Task: estimate the r2SCAN+rVV10 result for an MFM capacitor at 0 V (ferroelectric: tetragonal P4mm PbTiO3 (001), both electrodes: Al (001)) (17 cation planes thick, ending in PbO, fcc Al strained to fit the film, abrupt single-domain model, planes counted from the interface that the polarization points away from) (remark: not checked against measurements).
Answer: average cation Bader charge in cation layer 1 1.30 e, average cation Bader charge in cation layer 2 2.28 e, average cation Bader charge in cation layer 3 1.43 e, average cation Bader charge in cation layer 4 2.29 e, average cation Bader charge in cation layer 5 1.43 e and average cation Bader charge in cation layer 6 2.29 e

Q: What does HSE06 on r2SCAN+rVV10 geometries give for Nd-substituted m-phase HfO2 (P21/c) with a Nd cation fraction of 18.8% and a compensating O-vacancy fraction of 4.69% (stress-free, Hf26Nd6O61 SQS supercell, one configuration) (remark: not checked against measurements; the polar phase is strongly distorted)?
A: The energy difference from the polar Pca2_1 phase, E − E(Pca2_1) is -13.1 meV per formula unit.